Calculated properties

1. D019 Fe3Ge (P63/mmc), Ni substituting for Fe, 1 in 18: r2SCAN meta-GGA density of states within about 0.4 eV of the Fermi level 0.552 states/eV per atom, spin polarisation near the Fermi level -23.33 %, net spin moment of the cell 41.29 μB, largest spin moment on one atom 2.537 μB
2. GaGe2Sb (I-42d): r2SCAN meta-GGA density of states within about 0.2 eV of the Fermi level 0.010 states/eV per atom
3. AlSiP3 (Pnma): HSE03 calculated band gap 0.7 eV
4. Hf2IrPd (Cmcm): DFT-LDA density of states within about 0.2 eV of the Fermi level 0.707 states/eV per atom
5. VTaMo2O10 (P4mm), Nb substituting for Mo, 1 in 4: HSE06 hybrid DFT net spin moment of the cell 2.344 μB, largest spin moment on one atom 0.798 μB
6. ZrNbNiP (P21/m), (010) surface, 5.3 Å film: DFT-LDA (remark: doubtful: it includes the strain energy of another functional's geometry) surface energy 2.6 J/m²
7. tetragonal rutile stannic oxide, Br_O, 1 in 16: HSE06 hybrid DFT substitution energy 5.5 eV
8. Ga3PAsSb (Cm): MS0 (remark: doubtful: it includes the strain energy of another functional's geometry) formation energy -0.3 eV per atom
9. NaCdPS4 (I-4): HSEsol calculated smallest direct gap 4.338 eV
10. AuAgIn(110) (I4mm), 15.2 Å film: HSE06 hybrid DFT density of states within about 0.2 eV of the Fermi level 0.254 states/eV per atom
11. Fe2Pd2NiPt5 (P1): EAM (force field) bulk modulus 242 GPa
12. RuCuAl (F-43m): PET-OMat-S (machine-learned potential) bulk modulus 149 GPa
13. NbNi5 (F-43m), Mo_Nb, 1 in 4: DFT (PBEsol) density of states within about 0.4 eV of the Fermi level 0.918 states/eV per atom
14. Pd2CuIn4 (R-3m), neutral Cu-on-Pd antisite, 28-atom cell, from the pure elements: optPBE-vdW (remark: doubtful: it includes the strain energy of another functional's geometry) formation energy 0.9 eV
15. Pb5SnS4Se2 (Pm), neutral V_Se (next to 6 Pb), 24-atom cell: r2SCAN meta-GGA (remark: doubtful: the cells may differ in a second way, such as a distortion that only some of them made, so their differences needn't come from the stated change) largest shift of a host atom 0.595 Å
16. SrZnAsF, (100) film, about 8 Å thick, with P for the outermost As: HSE06 hybrid DFT calculated smallest direct gap 1.831 eV
17. In5Al2NP6 (Cm), Cd_In (site 1 of 5), 6.67% Cd: HSE06 hybrid DFT calculated widest gap near the Fermi level 1.223 eV, calculated gap between filled and empty levels 0.000 eV
18. Nb3Mo2Ru, (010) film, about 14 Å thick ({110} on the underlying cubic axes), with Pt for the outermost Ru: HSE06 hybrid DFT work function 4.5 eV
19. SrMgZn, (001) film, about 8 Å thick (on the ordered crystal's own axes), with Eu for the outermost Sr: r2SCAN meta-GGA density of states within about 0.2 eV of the Fermi level 0.926 states/eV per atom, spin polarisation near the Fermi level 6.76 %, largest spin moment on one atom 7.008 μB
20. Sr3MgO (Pm-3m), F_O, 1 in 8: HSE06 hybrid DFT density of states within about 0.4 eV of the Fermi level 0.523 states/eV per atom
21. Ga3B5N4As4 (Cm), neutral Ga_As (site 3 of 4), 32-atom cell: HSE06 hybrid DFT density of states within about 0.4 eV of the Fermi level 0.069 states/eV per atom
22. ordered AgAl0.75Ga0.25S2 (C2): HSE06 hybrid DFT energy of mixing from AgGaS2 and AgAlS2 in the I-42d structure 0.586 meV/atom
23. RuPd5GeSi2 (Amm2), neutral Ge_Pd (site 3 of 3), 36-atom cell: r2SCAN meta-GGA density of states within about 0.4 eV of the Fermi level 0.338 states/eV per atom
24. TiMo3S7Se (Pm): HSE06+D3(BJ) density of states within about 0.4 eV of the Fermi level 0.179 states/eV per atom
25. Y6Se2S3 (P-1), neutral V_Y (next to 3 S and 3 Se), 33-atom cell: DFT (PBEsol) (remark: doubtful: it relaxed to a cell whose proportions differ from the given one's by over 8%) density of states within about 0.4 eV of the Fermi level 0.588 states/eV per atom
26. Ag3NO3Se (R3c), Ge_N, 1 in 4: HSE06 hybrid DFT (remark: doubtful: it includes the strain energy of another functional's geometry) substitution energy 0.2 eV
27. Ti3Pt5 (P4/mmm), neutral V_Pt (next to 5 Pt and 5 Ti), 32-atom cell, Pt-rich: DFT (PBEsol) formation energy 2.0 eV
28. AuInTe2 (I-42m), (001) surface, 13.8 Å film: DFT-LDA calculated smallest direct gap 1.346 eV
29. Y2Sc4Sn3O2 (I4/mmm), As_Sn (8-fold site), 1 in 9: optPBE-vdW (remark: doubtful: it includes the strain energy of another functional's geometry) substitution energy -1.2 eV
30. CaYAuGe (F-43m): r2SCAN meta-GGA density of states within about 0.2 eV of the Fermi level 0.281 states/eV per atom, mean Fermi velocity 4.781 10⁵ m/s
31. ordered SrPb2Te1.5Se1.5 (C2/m): HSE06 hybrid DFT formation energy -1.0 eV per atom
32. ordered Zn0.25Cd0.75Se (P-43m), neutral Zn_Cd, 32-atom cell, from the pure elements: vdW-DF-cx (remark: doubtful: it includes the strain energy of another functional's geometry) formation energy -0.1 eV